DFT-LDA gives Sc2TaNbO8 [Cm] a mean atomic volume of 12.3 Å³ per atom.

HSE06+D3(BJ) predicts that the GaIn2AsSb2(100) surface [Imm2, orthorhombic] (8.9 Å thick film) has an IP of 4.99 eV.

GGA-PBEsol predicts that GaIn2P2As [Cm] has a m_e* of 0.04 m_0.

SevenNet-l3i5 (machine-learned potential) predicts that the D022-Ga3Ti(100) surface (7.5 Å thick film) has a surface energy σ of 1.22 J/m².